Simulation summary

formula & system & functional & Hirshfeld charge per CH$_2$ group [e] & stockholder (Hirshfeld) charge on the CH group [e] & Hirshfeld partial charge on the carbon bearing no hydrogen [e] & stockholder (Hirshfeld) charge on the CH$_3$ group [e] \\
\hline
gaseous isoprene & name: 2-methyl-1,3-butadiene & ωB97X-D3(BJ) & -0.01 & 0.00 & -0.02 & 0.04 \\